Computed values

Task: estimate the DFT-r2SCAN result for a Ge dangling bond (backed by two O and one Ge) near the interface of GeO2 on Ge(001) (model 2) (1.1 Å into the amorphous GeO2 from interface 1, total charge +1, reaction: Ge-H + H on an anion → bare Ge + H2) (remark: one path at one site in one model; the bonds that change differ from those named; not checked against measurements).
Answer: energy of the initial state relative to the neutral dangling bond alone, H2 in the gas and a hole at the valence edge of Ge -1.24 eV, energy of the transition state relative to the neutral dangling bond alone, H2 in the gas and a hole at the valence edge of Ge 0.18 eV and energy of the final state relative to the neutral dangling bond alone, H2 in the gas and a hole at the valence edge of Ge -0.31 eV